Within r2SCAN, TaNbW₂C₃ (space group R3m) is found to have a formation energy from the elements of -0.25 eV atom⁻¹.
Within LDA, LuVO₄ (space group P2/c) is found to have a formation energy from the elements of -3.30 eV atom⁻¹.
MgPtPd₂ (space group P4/mmm) was studied in HSE06 (remark: doubtful: it includes the strain energy of another functional's geometry), where its formation energy from the elements equals -0.61 eV atom⁻¹.
Zn₂Si₂P₃As (space group C2) was studied in r2SCAN, where its formation energy from the elements equals -0.37 eV atom⁻¹.
Within PET-OMat-S (machine-learned potential), ZrTiSi₄ (space group Amm2) is found to have a formation energy from the elements of -0.59 eV atom⁻¹.
Al₅As₃Se₃ (space group Pmm2) was studied in SevenNet-l3i5 (machine-learned potential), where its formation energy from the elements equals -0.65 eV atom⁻¹.
Within r2SCAN, ZnNiP (space group P4/nmm) is found to have a formation energy from the elements of -0.34 eV atom⁻¹.
Cs2AlVTe4 (space group C2) was studied in PET-OMat-S (machine-learned potential), where its formation energy from the elements equals -0.72 eV atom⁻¹.
Within HSE06, CaIrN (space group P4₂/mmc) (remark: doubtful: it relaxed to a cell whose proportions differ from the given one's by over 8%) is found to have a formation energy from the elements of -0.62 eV atom⁻¹.
In4As3P (space group Cm) was studied in HSE06, where its formation energy from the elements equals -0.34 eV atom⁻¹.
CsAuF₆ (space group R3̄m) was studied in r2SCAN, where its formation energy from the elements equals -1.72 eV atom⁻¹.
Within RPA@r2SCAN, Hf₃TaN (space group Pm3̄m) is found to have a formation energy from the elements of -0.69 eV atom⁻¹.